DFT results

A thin (001)-oriented layer of IrPt (about 8 Å thick, with cobalt in place of the outermost iridium) was studied in HISS (remark: doubtful), where its E_vac − E_F equals 4.68 eV.
a (100)-oriented As₄PSn₅ surface (I4/mmm, tetragonal) (6.0 Å thick film) was studied in HSE06 hybrid DFT (remark: doubtful: the cell's symmetry or starting geometry may have kept it from a lower structure), where its E_vac − E_F equals 4.76 eV.
Within DFT (PBEsol), the (11-20) surface of PdAu2 (R-3m) (7.1 Å film) is found to have an E_vac − E_F of 5.18 eV.
a (100)-oriented Rh₄SbZn₃ surface (I4/mmm, tetragonal) (10.8 Å thick film) was studied in MS0, where its E_vac − E_F equals 4.72 eV.
Within r2SCAN meta-GGA, a nanosheet of S₂Ta (remark: doubtful: the cell's symmetry or starting geometry may have kept it from a lower structure) is found to have an E_vac − E_F of 6.06 eV.
Within r2SCAN meta-GGA, a (010)-oriented AuSb surface (Pnma, orthorhombic) (7.6 Å thick film) is found to have an E_vac − E_F of 4.65 eV.
Within HSEsol, a (100)-oriented N₄NbTaTi₂ surface (I4/mmm, tetragonal) (6.5 Å thick film) is found to have an E_vac − E_F of 2.62 eV.
Within SG4, a thin (100)-oriented layer of MoTa₇ (t_film ≈ 9 Å, surface ∥ parent {110}_cubic, outermost Mo → W) is found to have an E_vac − E_F of 4.75 eV.
a (001)-oriented Al₄Ge₂RhY₂ surface (I4/mmm, tetragonal) (9.8 Å thick film) was studied in HISS (remark: doubtful), where its E_vac − E_F equals 2.45 eV.
a (100)-oriented CaIrSn₃ surface (I4mm, tetragonal) (7.1 Å thick film) was studied in DFT (PBEsol) (remark: doubtful: the cells may differ in a second way, such as a distortion that only some of them made, so their differences needn't come from the stated change), where its E_vac − E_F equals 4.14 eV.
Within HSE06 hybrid DFT, the (11-20) surface of Ni3GeSi (P-6m2) (9.5 Å film) is found to have an E_vac − E_F of 4.97 eV.
A (001) film of Au2SnBi (about 8 Å thick ({10-10} on the underlying hexagonal axes), with Sb for the outermost Bi) was studied in DFT (PBEsol), where its E_vac − E_F equals 4.81 eV.